First-principles data

Co2PdAl3 (P4/mmm) by AM05 → K_0 185 GPa
InAlBP3 (P3m1) by hybrid DFT (HSE06) → K_0 91 GPa